First-principles data

Ta(HN(CH3)2)(N(CH3)2)(NH2) adsorbed on N-terminated ε-TaN(10-11)
functional: rev-vdW-DF2
shortest Ta–N bond length between adsorbate and surface: 2.15 Å
shortest Ta-Ta bond length at the adsorbate/surface interface: 2.72 Å
shortest N–Ta bond length between adsorbate and surface: 2.22 Å
max. Ta-N bond length (adsorbate): 2.32 Å
d_C–N of the adsorbed species: 1.48 Å

TaCl5 adsorbed on bare TiN(100), coverage 0.86 per nm², intact
functional: vdW-DF2
shortest bond from adsorbate Ta to surface N: 2.17 Å